DFT results

tetragonal ordered BeSe0.25Te0.75 (P-4m2)
functional: r2SCAN
remark: without LO-TO splitting
top zone-centre optical mode: 552 cm-1

HfTiPt2W2 (Imm2)
functional: r2SCAN
lowest zone-center optical phonon frequency (negative if imaginary): 17.43 cm-1